formula  space group  system  method  remark  result
Mg-Cd-Y-Al compound MgCdY6Al4  P4/mmm  1/1 superlattice  r²SCAN+SOC  -  atomic volume 24 Å3/atom
La-Ni-In compound LaNi2In  Pmma  -  GGA-PBEsol  -  mean density of states in a window of roughly ±0.4 eV centred on E_F 0.644 states/eV per atom
Mo2SiP  P21/c  2/2 superlattice  GGA-PBEsol  doubtful: the average over energy may be far from the value at the Fermi level itself, and can even change the other way  mean density of states in a window of roughly ±0.4 eV centred on E_F 0.525 states/eV per atom
Rb3Cs3TeSe5  P31m  2/2 superlattice  HSE  -  threshold energy for strong absorption (10 per micrometer) 4.143 eV; reflectance at 589 nm 10.64 %; refractive index n (λ = 589 nm) 1.968; extinction coefficient κ (λ = 589 nm) 0.012; refractive index n (λ = 193 nm) 1.955; extinction coefficient κ (λ = 193 nm) 1.295
Ba-Au-Ga compound BaAuGa  Pnma  -  GGA-PBEsol  -  mean density of states in a window of roughly ±0.4 eV centred on E_F 0.537 states/eV per atom
tungsten hemiboride  I4/mcm  -  r²SCAN  -  mean density of states in a window of roughly ±0.4 eV centred on E_F 0.503 states/eV per atom
iron ruthenium aluminum phosphide FeRuAlP  Pmm2  1/1 superlattice  HSE  doubtful: the cell isn't fully relaxed  mean density of states in a window of roughly ±0.4 eV centred on E_F 0.290 states/eV per atom; spin polarization ratio near the Fermi energy -18.23 %; maximum atom-resolved spin moment 2.827 μ_B
Mg-Ru-Cu compound Mg2RuCu  P4/mmm  -  r²SCAN  -  mean density of states in a window of roughly ±0.4 eV centred on E_F 0.448 states/eV per atom
cesium rhodium sulfide CsRhS2  R-3m  -  HISS  -  atomic volume 22 Å3/atom
ReAuGa2  Pmma  -  r²SCAN  doubtful: it relaxed to a cell whose proportions differ from the given one's by over 8%  heat of formation 0.1 eV atom⁻¹
Hf-Zr-Al compound HfZrAl3  Cc  2/2 superlattice  HSE  -  mean density of states in a window of roughly ±0.4 eV centred on E_F 0.388 states/eV per atom
Al2CuAgSe2Te2  C2  -  PET-OMat-S+D3(BJ) (machine-learned potential)  -  atomic volume 25 Å3/atom